| formula | space group | functional | result |
|---|---|---|---|
| Sc2SnI2 | R-3m, rhombohedral | r²SCAN | net moment 0.00 μB per atom |
| Ba2InSbSe5 | Cmc21, orthorhombic | HSE | energy of formation -1.32 eV per atom |